{"formula": "TiSi2", "sg": "Cmcm, no. 63", "case": "Si-site Ag (AgSi), lowest-energy inequivalent site", "xc": "PBEsol on r²SCAN geometries", "remark": "not checked against measurements", "solution energy of Ag relative to bulk Ag and bulk Si [eV]": 0.90}
{"formula": "ZrSi2", "sg": "Cmcm", "case": "Zn on Si's site, the lowest of the inequivalent sites", "xc": "optB86b-vdW on r²SCAN geometries", "remark": "not checked against measurements", "solution energy of Zn relative to bulk Zn and bulk Si [eV]": 0.16}
{"formula": "V2AlC", "sg": "P6_3/mmc, no. 194", "case": "Cd interstitial defect (Cd_i)", "xc": "RPBE on r²SCAN geometries", "remark": "not checked against measurements; it pushes an atom of Al off its site", "Cd defect formation energy (reference: elemental bulk Cd) [eV]": 4.57}
{"formula": "single Mo impurity atom in densified SiO2 glass", "case": "total cell charge 0, mean over cells of the lowest-energy site", "xc": "r²SCAN+rVV10 on r²SCAN geometries", "remark": "not checked against measurements; the glass is a bond-switching model", "solution energy with respect to elemental bulk Mo [eV]": 4.52, "formation energy with μ_Mo set to the energy of an isolated Mo atom [eV]": -1.46}
{"formula": "TiAl3", "sg": "I4/mmm, no. 139", "case": "Ti-site Cd (CdTi), element-rich limits at μ_i = μ_i(pure element) or where a vacancy formation energy reaches zero, other compounds neglected", "xc": "optB86b-vdW on r²SCAN geometries", "remark": "not checked against measurements", "defect formation energy of dissolved Cd, Ti-rich chemical potentials, bulk Cd reference [eV]": 2.69, "defect formation energy of dissolved Cd, Al-rich chemical potentials, bulk Cd reference [eV]": 1.08}
{"formula": "additional platinum atom in the amorphous HfO2 matrix", "case": "+2 charge state, Fermi level at the middle of the gap, averaged over supercells using the most stable site in each", "xc": "DD-PBE0 on r²SCAN geometries", "remark": "not checked against measurements; a learned potential made the glass; the glass settled further in some cells", "formation energy with μ_Pt set to the energy of an isolated Pt atom [eV]": -2.60}
{"formula": "Hf", "sg": "P6_3/mmc, no. 194", "case": "B interstitial defect (B_i), preferred site, B with 6 Hf nearest neighbors, B2H6 as B source and H2 as by-product", "xc": "r2SCAN", "remark": "this method missed its lab check on heats of solution", "solution energy E_sol excluding zero-point energy [eV]": -0.53, "solution energy E_sol including zero-point energy [eV]": -0.86}
{"formula": "NbSi2", "sg": "P6_222, no. 180", "case": "Si-site Ga (GaSi), element-rich limits at μ_i = μ_i(pure element) or where a vacancy formation energy reaches zero, other compounds neglected", "xc": "RPBE on r²SCAN geometries", "remark": "not checked against measurements", "defect formation energy of dissolved Ga, Nb-rich chemical potentials, bulk Ga reference [eV]": -0.34, "defect formation energy of dissolved Ga, Si-rich chemical potentials, bulk Ga reference [eV]": 0.45}